[HSEsol] Cu2SiSe3 [Cc]: calculated least direct gap = 1.52 eV, density = 5.35 g/cm³, energy above competing phases = -21 meV/atom; vs observed: density 5.237 g/cm³ (β, monoclinic, X-ray density)
[BSE on r²SCAN] SrYGa3O7 [Cmm2]: linear dichroism of the O K edge = 2.25 Mb, depth of the O K edge's first peak under the conduction band by the Bethe-Salpeter equation = 1.1 eV
[DFT (r2SCAN)] Hf8ON2 [C2/m], (100) surface: surface energy = 2.12 J/m2
[Boltzmann equation in r²SCAN+rVV10] GeSe2 [Fdd2]: share of the lattice thermal conductivity that is tunnelling between modes at 300 K by the Boltzmann equation in r2SCAN = 32.11 %, ratio of the best direction's lattice thermal conductivity to the worst's at 300 K by the Boltzmann equation in r2SCAN = 2.33, lattice thermal conductivity in its worst direction at 300 K by the Boltzmann equation in r2SCAN = 0.25 W/(m K), mean width of the phonons, as a share of their frequency, at 300 K by the Boltzmann equation in r2SCAN = 3.82 %, mean lattice thermal conductivity at 300 K by the Boltzmann equation in r2SCAN = 0.45 W/(m K)
[DFT (r2SCAN)] ordered ZnSe0.75S0.25 [P-43m], (331)-oriented surface: surface energy = 0.60 J/m2
[HSE06+D3] BiSb3Te6 [R3m]: volume = 30.8 Å³/atom
[DFT (r2SCAN)] CuCo4Ti3 [R-3m]: net moment = 0.00 μB/atom
[r²SCAN+rVV10] TlSe-type In0.5Ga0.5Se: density = 5.62 g/cm³, energy above competing phases = 86 meV/atom, cohesive energy = 3.35 eV/atom, states at Fermi level = 0.03 per eV per atom
[r²SCAN+DMFT at 600 K with a fixed double counting] Fe8Ga2Sn [C2/m]: resistivity's change with a tenth of the assumed scattering rate = 2 %, paramagnet's power factor at 600 K by DMFT = 0.0 μW/(cm K²), paramagnet's electronic thermal conductivity at 600 K by DMFT = 9.5 W/(m K)
[strained cells' stresses (r²SCAN)] CuLa2CsSe4 [Cmcm]: longitudinal modulus, as AMSET was given it = 73 GPa
[DFT (r2SCAN)] Ca3La2Ge3O12 [Ia-3d]: shear modulus = 27 GPa, Young's modulus = 74 GPa
[r²SCAN+rVV10] Ag3Pd2Li [P4/mmm]: energy of formation = -0.10 eV/atom
[r²SCAN+rVV10] GeTe [Pnma]: net moment = 0.00 μB/atom
[r²SCAN+rVV10] SnSbTe3 [P21/m], (001)-oriented surface: work function = 4.98 eV
[G₀W₀@r²SCAN] Zr5CaBa4O15 [P4/mmm]: complexity factor of the electrons by G0W0 = 1.3, assured complexity factor of the electrons by G0W0 = 1.3, assured density-of-states mass of the electrons by G0W0 = 0.80 mₑ
[DFT (r2SCAN)] MgK2Te2 [Ibam]: lattice thermal conductivity along a at 300 K by the Boltzmann equation in r2SCAN = 0.74 W/(m K), lattice thermal conductivity along b at 300 K by the Boltzmann equation in r2SCAN = 0.54 W/(m K), lattice thermal conductivity along c at 300 K by the Boltzmann equation in r2SCAN = 1.15 W/(m K), free path beyond which half of the heat is carried at 300 K by the Boltzmann equation in r2SCAN = 14.0 nm, mean lattice thermal conductivity with one isotope of each element at 300 K by the Boltzmann equation in r2SCAN = 0.83 W/(m K), share of the heat-carrying phonons' scattering that is by four-phonon collisions at 300 K by the Boltzmann equation in r2SCAN = 16.1 %